DFT results

DFT-PBE gives TiZrSi2 (space group Pmm2) (under 5 GPa) an a-axis length of 3.750 angstrom, a cell length b of 3.854 angstrom, a cell length c of 4.355 angstrom, a crystal density of 5.152 g/cm³, a nearest-neighbor distance averaged over all atoms of 2.689 angstrom and a smallest first-neighbour distance of titanium of 2.689 angstrom.
DFT-PBEsol predicts that HfSiC2 (space group P6_3mc) (+1% (10-10) biaxial strain) has a lowest optical phonon frequency at Γ (imaginary shown as negative) of 43.77 cm-1.
DFT-r2SCAN predicts that Zn3MgO4 (space group I-42m) has an average volume per atom of 12 Å³ per atom.
DFT-PBE gives V3Co3AsP (space group C2) an average volume per atom of 12 Å³ per atom.